r2SCAN+rVV10 gives LuCoH3(100) surface (Cmcm, no. 63) (7.1 Å thick) an ionization potential (IP) of 3.42 eV.
DFT-r2SCAN gives the (010) surface of KGeF2Cl (P21/m) (5.9 Å film) an ionization potential (IP) of 6.38 eV.